Simulation summary

crystal; case; functional; remark; result
amorphous InGaZnO4 (cooled at 3 K/ps); "O atom (bonded to 1 In and 3 Ga; 3.57 Å from the defect) at an O vacancy holding two H (charge 0; as two H on metals; the missing O was bonded to 3 In and 1 Zn; nearest metals Zn at 1.9 Å, In at 2.2 Å, In at 2.2 Å, In at 2.3 Å and Ga at 3.1 Å)"; LAK on r2SCAN geometries; "such values missed their lab check; a learned potential made the glass"; quadrupole coupling C_Q of ¹⁷O -2.75 MHz
methylated amorphous SiO2 with 2.8 Si-CH3/nm² and 1.4 OH/nm² (model of SiOCH); "bis(ethylcyclopentadienyl)ruthenium adsorbed on a full inhibitor layer of 1,3-dimethylimidazol-2-ylidene (bound by IMe + H* → C5H9N2*; 0.7 per nm²), cell footprint 1.45 nm²"; rev-vdW-DF2//r2SCAN+rVV10; "not checked against measurements; one patch of a glass that a learned potential made; the slab may have a lower form"; molecular adsorption energy (negative if bound) -0.84 eV